DFT results

DFT-PBEsol run on Mo3 Nb4 V2 [P-3m1] finished: lowest Γ-point phonon frequency excluding acoustic modes (imaginary reported as negative) = 118.2 1/cm, ρab (phonon-limited, 300 K) = 13.33 micro-ohm cm, c-axis ρe-ph at 300 K = 14.95 micro-ohm cm, λ = 0.541, conduction-electron mean free path at 300 K = 5.319 nm
DFT-HSE06 run on antifluorite magnesium silicide, ε_biax = -1% in the (001) plane finished: computed band gap = 0.5 eV [measured: unstrained Mg2Si (cubic, Fm-3m): band gap = 0.77 eV]